VPd (P2/m) was studied in GGA-PBEsol (remark: doubtful: the cells may differ in a second way, such as a distortion that only some of them made, so their differences needn't come from the stated change), where its density of states within about 0.4 eV of the Fermi level equals 0.993 states/eV per atom and its highest zone-centre vibration of the computed cell equals 261.8 cm⁻¹.

Ir<sub>6</sub>Hf<sub>3</sub>InMg<sub>2</sub> (Immm, orthorhombic) was studied in r2SCAN meta-GGA, where its density of states within about 0.4 eV of the Fermi level equals 0.246 states/eV per atom, its highest zone-centre vibration of the computed cell equals 314.4 cm⁻¹ and its energy of mixing from MgHfIr2 and InHfIr2 in the Fm-3m structure equals 18.84 meV/atom.